Calculations on LiRuCl6 [P-1] with PBEsol yield an elastic Debye temperature of 232.8 K.

With PBEsol, we obtain for LuGaB2O6 [R-3] an elastic Debye temperature of 569.2 K.

With SOGGA, we obtain for LaScO3 [P-6m2] an elastic Debye temperature of 381.2 K.

Calculations on Ta3W4Ru [Pmm2] with PBEsol yield an elastic Debye temperature of 313.2 K.

Calculations on Rh2CuAl [P4/mmm] with PBEsol yield an elastic Debye temperature of 432.8 K.

With PBEsol, we obtain for La2SSeH2 [P-3m1] an elastic Debye temperature of 381.9 K.

Calculations on Ba4CaBi2O2 [P4/mmm] with MACE-MPA-0 (machine-learned potential) yield an elastic Debye temperature of 177.6 K.

Calculations on Y3PS2 [Immm] with PBEsol yield an elastic Debye temperature of 424.0 K.

With PBEsol, we obtain for Sr2Cu2In [Immm] an elastic Debye temperature of 220.4 K.

With PET-OMat-S (machine-learned potential), we obtain for ZrCuSn [P-6m2] an elastic Debye temperature of 335.9 K.

With HISS+SOC, we obtain for Hf3Si3N8 [R-3m] an elastic Debye temperature of 552.1 K.

Calculations on MoNiGe [Pnma] with PBEsol yield an elastic Debye temperature of 377.7 K.

Calculations on In6Bi3Te2Se [C2/m] with PET-MAD-S 1.6 (machine-learned potential) yield an elastic Debye temperature of 189.2 K.

Calculations on Ta2MoPd [Fm-3m] with PBEsol yield an elastic Debye temperature of 286.3 K.

With PBEsol, we obtain for BaCdTiSe4 [P4/nbm] an elastic Debye temperature of 174.4 K.

With HSE06, we obtain for BaIn2 [P6/mmm] an elastic Debye temperature of 194.3 K.

Calculations on NiPtSn2 [P-3m1] with HSE06 yield an elastic Debye temperature of 271.5 K.

Calculations on NaIrTe2 [P-3m1] with PBEsol yield an elastic Debye temperature of 212.4 K.

With PBEsol, we obtain for ordered Ge0.75Si0.25O2 [P2/m] an elastic Debye temperature of 806.6 K.

With PET-OMAD-S+D3(BJ) (machine-learned potential), we obtain for In4GaAs5 [Imm2] an elastic Debye temperature of 241.3 K.

Calculations on Ca2IrH5 [I4mm] with PBEsol yield an elastic Debye temperature of 405.9 K.

Calculations on TiAgAl2 [P4mm] with PBEsol yield an elastic Debye temperature of 336.3 K.

Calculations on CsRbHOCl [P1] with GAM yield an elastic Debye temperature of 125.3 K.

Calculations on MgAu2Al [P4/mmm] with PBEsol yield an elastic Debye temperature of 222.4 K.